First-principles data

| Formula | Space group | System | Method | Remark | Result | experiment |
|---|---|---|---|---|---|---|
| 3C-Ag | - | (311)-oriented surface, 4.9-Å-thick slab | PET-OMat-S (machine-learned potential) | - | surface energy 0.84 J/m2 | Ag (Fm-3m): mean surface energy 1.14 J/m² (crystal-vapour) |
| Sc4Ir2Rh | R-3m | (10-11) surface, 7.6 Å film | DFT-PBEsol | - | density of states within about 0.2 eV of the Fermi level 0.716 states/eV per atom | - |
| Al4Ni3Rh | P4/mmm, no. 123 | - | r²SCAN+rVV10 | - | density of states within about 0.4 eV of the Fermi level 0.455 states/eV per atom | - |
| IrSF | P3m1, no. 156 | two-dimensional crystal, 2L | HSE06+D3(BJ) | - | calculated band gap 2.09 eV | - |
| RhCaGeSi2 | I4mm, no. 107 | neutral calcium-site vacancy, vs. pure elements, 25 atoms/cell | DFT (r2SCAN) | - | defect formation energy 3.50 eV | - |
| PdNbSi | Pnma, no. 62 | palladium-site platinum, site fraction 1/8 | HSE12 | - | density of states within about 0.4 eV of the Fermi level 0.357 states/eV per atom | - |
| SnZn5Ca6 | Immm, no. 71 | - | hybrid DFT (HSE06) | - | density of states within about 0.4 eV of the Fermi level 0.463 states/eV per atom | - |
| Ti5VAlC3 | R3m | neutral Al-on-V antisite, 40-atom cell | DFT-PBEsol | doubtful | net spin moment of the cell 0.605 μB; largest spin moment on one atom 0.176 μB | - |
| AlRuU | P-62m, no. 189 | neutral aluminum self-interstitial, periodic cell with 27 atoms | DFT (LDA) | - | density of states within about 0.4 eV of the Fermi level 1.659 states/eV per atom; spin polarisation near the Fermi level 20.86 %; net spin moment of the cell 7.047 μB; largest spin moment on one atom 1.278 μB | - |
| Ba3MnN3 | P63/m | (0001) surface, 13.6 Å film | optPBE-vdW | - | work function 2.69 eV | - |
| CuSe2Cl | P21/c, no. 14 | two-dimensional crystal, thickness 1 layer | r²SCAN+D3(BJ) | - | mean electron mass 1.00 m_e | - |
| W3Mo5 | Im-3m | - | optB88-vdW | - | density of states within about 0.4 eV of the Fermi level 0.614 states/eV per atom | - |
| ZnPd4Y2Si3 | P-4m2, no. 115 | neutral yttrium self-interstitial, vs. pure elements, 30 atoms/cell | optPBE-vdW | doubtful: it includes the strain energy of another functional's geometry | defect formation energy 3.58 eV | - |
| ordered Sr1.5Ca0.5PtCuAl4 | Cm, no. 8 | - | hybrid DFT (HSE06) | - | density of states within about 0.4 eV of the Fermi level 0.355 states/eV per atom; energy of mixing from Sr2PtCuAl4 and Ca2PtCuAl4 in the Amm2 structure 5.482 meV/atom | - |
| Sn2Ir2Ba | I4/mmm, no. 139 | - | DFT-PBEsol | - | volume 23.3 Å³/atom | - |
| MgCdHf2Ti2O10 | Cm | - | DFT (LDA) | doubtful: it includes the strain energy of another functional's geometry | energy of formation -3.21 eV/atom | - |